DFT results

ordered Mg₀.₂₅Zn₀.₇₅S₀.₅Te₀.₅ in P3m1 by PBE → C13 29.28 GPa, C33 92.73 GPa, C44 19.98 GPa, Poisson's ratio (Hill) 0.301, polycrystalline P-wave velocity 4.292 km s⁻¹, transverse acoustic velocity vT in polycrystalline form 2.292 km s⁻¹
Sb₂SSeTe in R3m by PBE+D3(BJ) → C13 26.21 GPa, C33 49.06 GPa, C44 31.36 GPa, Poisson's ratio (Hill) 0.240
InGaS2 in R3m by PBE+D3(BJ) → C13 11.72 GPa, C33 37.20 GPa, C44 11.79 GPa, Poisson's ratio (Hill) 0.241
In2SeS in P-3m1 by PBE+D3(BJ) → C13 13.37 GPa, C33 37.11 GPa, C44 9.29 GPa, Poisson's ratio (Hill) 0.275
ZrAl in P4/mmm by r2SCAN → C13 81.67 GPa, C33 154.9 GPa, C44 103.0 GPa, Poisson's ratio (Hill) 0.265, polycrystalline P-wave velocity 6.103 km s⁻¹, transverse acoustic velocity vT in polycrystalline form 3.450 km s⁻¹
CSi₁₃ in R3 by r2SCAN → C13 45.54 GPa, C33 232.3 GPa, C44 69.89 GPa, Poisson's ratio (Hill) 0.209, empirical Vickers hardness estimate 11.62 GPa, polycrystalline P-wave velocity 9.266 km s⁻¹
ZrHfN2 in P4/mmm, on the lattice of ZrTiN2 by PBEsol → C13 152.2 GPa, C33 884.1 GPa, C44 131.4 GPa, Poisson's ratio (Hill) 0.278, polycrystalline P-wave velocity 7.523 km s⁻¹, transverse acoustic velocity vT in polycrystalline form 4.171 km s⁻¹
CsLi₆BiO₆ in R3̄m by PBE → C13 31.66 GPa, C33 172.0 GPa, C44 47.71 GPa, Poisson's ratio (Hill) 0.232, polycrystalline P-wave velocity 5.458 km s⁻¹, transverse acoustic velocity vT in polycrystalline form 3.223 km s⁻¹